Within HSE06 + spin-orbit coupling, In0.6875Al0.3125As0.9375Sb0.0625/GaAs0.4375Sb0.5625 on InP(001) is found to have an electron barrier from the first layer into the second of 0.260 eV, a hole barrier from the first layer into the second of -0.431 eV, a computed first layer's gap of 0.864 eV and a computed second layer's gap of 0.693 eV.

Fm-3m LaN(100) on I-42m Cu2CdSiTe4(001) was studied in r2SCAN+rVV10, where its work of separation equals 1.05 J/m², its shortest distance across equals 1.83 Å and its interface dipole equals -1.79 eV.

Im-3m Li(110) on P4/nmm ThOTe(001) was studied in r2SCAN+rVV10, where its shortest distance across equals 2.76 Å and its interface dipole equals -1.25 eV.

Within r2SCAN, the a-HfO2–crystalline TiZrN2 interface, interfacial oxygen 2 nm⁻² (remark: a learned potential made the glass) is found to have a work function of the parted electrode of 4.689 eV and a unrelaxed work of separation of 3.889 J/m².

Within HSE06 with r2SCAN's spin-orbit shift, a vertical Sb2Te2Se/HfS3 heterostructure of monolayers is found to have a computed lower sheet's gap of 1.937 eV and a computed upper sheet's gap of 0.762 eV.

Within dielectric-dependent PBE0, a-Ti0.7Ta0.3O1.56N0.39 on 4H-SiC (remark: a learned potential made the glass) is found to have a computed insulator gap of 3.760 eV.

P42/nmc ZrO2(001)/Pna21 ZnSiN2(010) was studied in r2SCAN+rVV10 with HSE06 band edges, where its valence offset (film less substrate) equals -1.61 eV and its conduction offset (film less substrate) equals -0.80 eV.

Within r2SCAN+rVV10, Fm-3m CaF2(110) on P4/nmm PrOI(001) is found to have a work of separation of 0.21 J/m², a shortest distance across of 3.35 Å and an interface dipole of -0.04 eV.

Within r2SCAN+rVV10, TiC(001) (rock salt type) with a Pt3Sn(111) overlayer (remark: this method failed its lab check) is found to have a work of separation of 2.48 J/m², a work of adhesion (at most twice the metal's surface energy) of 2.48 J/m² and a contact angle of 63 degrees.

Within r2SCAN+rVV10 with HSE06 band edges, Fe(110) on V2O5(001) (shcherbinaite structure) is found to have an electron barrier of 0.45 eV.

Within r2SCAN+rVV10, I4/mmm In(001) on P42/mnm SnO2(110) (remark: this method failed a lab check: work of separation) is found to have a work of separation of 1.28 J/m².

Within r2SCAN+rVV10 with HSE06 band edges, Fm-3m MgSe(100) on I41/a CaZnF4(001) is found to have a valence offset (film less substrate) of 4.41 eV and a conduction offset (film less substrate) of -0.88 eV.

BaO-terminated BaSnO3(001) (cubic perovskite type) with a Pd(001) overlayer was studied in r2SCAN+rVV10 with HSE06 band edges, where its electron barrier equals 0.27 eV.

I-43d Bi4Ge3O12(100)/I-42m Cu2ZnGeS4(001) was studied in r2SCAN+rVV10 with HSE06 band edges, where its valence offset (film less substrate) equals -2.26 eV.

Within r2SCAN+rVV10 with HSE06 band edges, P6/mmm ZrB2(0001)/P21/m V2O5(001) (remark: this method failed a lab check: a barrier's change between two metals on one substrate) is found to have an electron barrier of 0.23 eV and a hole barrier of 2.60 eV.

I41/amd ZrSiO4(100) on F-43m BeS(111)B was studied in r2SCAN+rVV10 with HSE06 band edges, where its valence offset (film less substrate) equals -3.72 eV and its conduction offset (film less substrate) equals -1.31 eV.

HfGe on an AlN(0001) substrate was studied in r2SCAN, where its interface energy equals 2.15 J/m².

Within dielectric-dependent PBE0, amorphous Si0.7Zn0.3O1.7 on monolayer WS2 (remark: a learned potential made the glass; this method failed its lab check) is found to have a computed insulator gap of 7.600 eV.

NaF(001) (rock salt type) with a Cu3Au(111) overlayer was studied in r2SCAN+rVV10 with HSE06 band edges, where its electron barrier equals 4.16 eV.

Within r2SCAN+rVV10 with HSE06 band edges, P-4m2 AlInAs2(112) [zincblende (110)]/Fdd2 Au2O3(110) is found to have a valence offset (film less substrate) of 0.93 eV and a conduction offset (film less substrate) of -0.17 eV.

Pn-3m Cu2O(111) on 6H SiC(0001)B was studied in r2SCAN+rVV10, where its work of separation equals 4.41 J/m², its shortest distance across equals 1.87 Å and its interface dipole equals -1.57 eV.

Within r2SCAN+rVV10, Al2O3(11−20) (corundum structure) with a Ni(111) overlayer is found to have a spacing of 1.70 Å.

Within r2SCAN+rVV10 with HSE06 band edges, Pm-3m FeCo(110) on P-3m1 La2O3(01-11) (remark: this method failed a lab check: a barrier's change between two metals on one substrate) is found to have an electron barrier of 2.21 eV and a hole barrier of 3.07 eV.

Within r2SCAN, the a-HfO2–Re3Ti interface (remark: a learned potential made the glass) is found to have a work function of the parted electrode of 3.751 eV and a unrelaxed work of separation of 3.408 J/m².

Pm-3m VRh3(100) on Pm-3m SmRh(100) was studied in r2SCAN+rVV10, where its work of separation equals 4.51 J/m², its shortest distance across equals 2.36 Å and its contact potential equals 0.79 eV.

Within r2SCAN, AuZn on an AlGaN2(0001) substrate is found to have an interface energy of 0.96 J/m².

Pnma CaSnO3(001) on P-4m2 HgCdTe2(100) [zincblende (110)] was studied in r2SCAN+rVV10, where its work of separation equals 0.58 J/m², its shortest distance across equals 2.20 Å and its interface dipole equals -0.12 eV.

Within r2SCAN+rVV10, Pnma Zr3N4(100) on Pmn21 Cu2HgSiSe4(110) is found to have a work of separation of 0.98 J/m², a shortest distance across of 1.87 Å and an interface dipole of -0.54 eV.

Within r2SCAN+rVV10, R-3m Ge4As2Te7(0001) on R-3c AlF3(01-12) is found to have a work of separation of 0.22 J/m² and a shortest distance across of 3.07 Å.

Within r2SCAN+rVV10, Fm-3m Pt(110) on F-43m SiGe(110) is found to have a shortest distance across of 2.29 Å and an interface dipole of 0.27 eV.

Within HSE06, Ag/Si junction, Ag(111) on Si(111), with substitutional C on the Si site at the interface (1.95×10¹⁴ per cm²) (remark: an idealized interface; the same calculation in r2SCAN failed its lab check) is found to have an electron barrier of 0.83 eV and a hole barrier of 0.32 eV.

the a-ZrO2–Mn3Al interface was studied in r2SCAN with HSE06 band edges (remark: a learned potential made the glass; doubtful), where its hole barrier equals 3.985 eV.